First-principles data

LaPdAuSn2 (space group P4/nmm), (100) surface, 9.2 Å film | HSE12 | work function: 4.2 eV
cubic RhGaSb (space group F-43m), (110) face, 6.5 Å slab | DFT (r2SCAN) | work function: 4.6 eV
CrAl12, (001) film, about 8 Å thick, with Ga for the outermost Al | hybrid DFT (HSE06) (remark: doubtful) | work function: 4.2 eV
hexagonal HfAu2Al (space group P63/mmc), (10-10) face, 11.4 Å slab | r2SCAN+SOC | work function: 4.2 eV
monoclinic Y3Cu4Zn2 (space group C2/m), (110) face, 11.6 Å slab | DFT (r2SCAN) | work function: 3.5 eV
Y4ScAu5 (space group P4/mmm), (110) surface, 9.9 Å film | DFT (r2SCAN) | work function: 3.4 eV
Mg4IrCu2, film, in (0001) orientation,, roughly 14 angstroms thick, using the ordered phase's crystallographic axes, outermost magnesium atoms replaced by aluminum | vdW-DF-cx | work function: 4.5 eV
orthorhombic LaY4P5 (space group Immm), (001) face, 10.0 Å slab | EV93 | work function: 3.3 eV
tungsten ditelluride, Sb incorporated on the Te sublattice in a sheet, 1 out of 24 | DFT (r2SCAN) (remark: doubtful) | work function: 5.0 eV
hexagonal Ti2CSb (space group P63/mmc), (11-20) face, 8.0 Å slab | SOGGA | work function: 4.1 eV
cubic Mg6In2N (space group Fm-3m), (111) face, 15.3 Å slab | r2SCAN+D3(BJ)-ATM+SOC | work function: 4.0 eV
tetragonal PdNi4 (space group I4/m), (110) face, 12.0 Å slab | DFT (PBEsol) | work function: 4.6 eV